Computed values

Within revPBE, face-centered cubic elemental tantalum is found to have a DOS within ~0.2 eV of EF of 1.184 states/eV per atom and a mean magnitude of the group velocity on the Fermi surface of 5.736 10⁵ m/s. Within AM05, rock salt zirconium(III) nitride (Fm-3m) is found to have a DOS within ~0.2 eV of EF of 0.328 states/eV per atom and a mean magnitude of the group velocity on the Fermi surface of 10.32 10⁵ m/s. Within DFT (PBEsol), Li4NiHg2Sn (R3m) (+1.6% uniaxial strain along [0001]) is found to have a DOS within ~0.2 eV of EF of 0.341 states/eV per atom, an energy relative to the unstrained structure of 1.071 meV/atom and a uniaxial normal stress (compression negative) of 1.364 GPa. Within rSCAN, orthorhombic IrNiSi₂ (Pmn2₁) (biaxially strained by +1.5% in the (001) plane) is found to have a DOS within ~0.2 eV of EF of 0.165 states/eV per atom.